PBEsol gives TiCo₆Ge₆ [P6/mmm, hexagonal] (-1.5% uniaxial strain along [0001]) a volume of 12.4 Å³/atom. SevenNet-l3i5+D3(BJ) (machine-learned potential) predicts that C4H12I2CuN20 [P4nc] (remark: doubtful: it relaxed to a cell whose proportions differ from the given one's by over 8%) has a volume of 11.7 Å³/atom. PET-OMat-S (machine-learned potential) gives Ga3B2SbN3As3 [P31m] (at 4.5 GPa) a volume of 14.6 Å³/atom. PBEsol gives Mo₇Co [R3̄m, rhombohedral] (remark: not the ground state) a volume of 14.8 Å³/atom.